Computed values

At the DFT (LDA) level, B₁₅Ga₃O₂P₁₆ (space group Cm) (close pair) shows a density of states within about 0.4 eV of the Fermi energy of 0.050 states/eV per atom.
According to PET-OMat-S (machine-learned potential), Al₇As₁₀GeIn₄Sb₂ (space group Pm) (close pair) has a binding energy Eb of the defect pair (negative for attraction) of -0.015 eV.
According to r²SCAN+rVV10, the neutral K self-interstitial (Kᵢ) in potassium sodium manganese chloride K₂NaMnCl₆ (space group I4/m) (30-atom cell, from the pure elements) (remark: doubtful: it includes the strain energy of another functional's geometry) has an E_f of -2.23 eV.
At the v2-sregTM level, the (101̄0) surface of calcium lanthanum telluride CaLa₂Te₃ (space group P3̄m1) (15.5 Å film) shows a density of states within about 0.2 eV of the Fermi energy of 0.645 states/eV per atom.
At the DFT (r2SCAN) level, HfTiNi2 (space group P21/m) shows a shortest nearest-neighbor distance of 2.481 Å.
At the AM05 level, a neutral Sn-on-Rh antisite (Sn_Rh) in intermetallic La₃Rh₂PtSn₃ (space group P31m) (27-atom cell, from the pure elements) (remark: doubtful: it includes the strain energy of another functional's geometry) shows an E_f of 0.47 eV.
At the HISS level, the (010) surface of Au₂Se₄SiSr (space group I222) (19.3 Å film) shows a calculated minimum direct band gap of 2.323 eV.
According to DFT (r2SCAN), the (11-20) surface of PtPd2Au (space group C2/m) (4.2 Å film) has a calculated bandgap energy of 0.00 eV.
According to HISS+SOC, the (010) surface of CsBr3 (space group Pnma) (9.8 Å film) has a calculated minimum direct band gap of 3.671 eV.
According to hybrid DFT (HSE06), Ge (space group P3̄m1) has a calculated widest band gap in the vicinity of the Fermi level of 0.622 eV and a calculated energy of the lowest unoccupied state relative to the highest occupied state of 0.622 eV.
At the DFT-PBEsol level, a (100)-oriented slab of intermetallic Ta₂Al₃ (about 9 Å thick, with Ge for the outermost Al) shows a density of states within about 0.2 eV of the Fermi energy of 0.471 states/eV per atom.
At the DFT (r2SCAN) level, La3NbBi5 (space group P63/mcm) shows a calculated density of 9.563 g/cm^3, an average nearest-neighbor distance of 3.146 Å, a unit-cell parameter a of 9.808 Å, a cell length c of 6.481 Å and a mean separation ⟨d⟩ between niobium and its 8 closest neighbors of 3.049 Å.